Computed values

## BaPt2CuGa4 [R-3m], neutral Pt-on-Ga antisite (10-fold site), 32-atom cell
HISS results
average DOS within approximately ±0.4 eV of the Fermi level: 0.312 states/eV per atom